{"formula": "amorphous InGaZnO4 (cooled at 270 K/ps)", "case": "O atom (bonded to 1 In, 2 Ga and 1 Zn; 2.78 Å from the defect) at an O vacancy holding one H (charge +1; as H on metal; the missing O was bonded to 2 In and 1 Ga; nearest metals Ga at 1.9 Å, In at 2.1 Å, In at 2.5 Å, Ga at 3.5 Å and In at 3.5 Å)", "xc": "LAK on r2SCAN geometries", "remark": "such values missed their lab check; a learned potential made the glass", "¹⁷O quadrupolar coupling constant C_Q [MHz]": 2.88}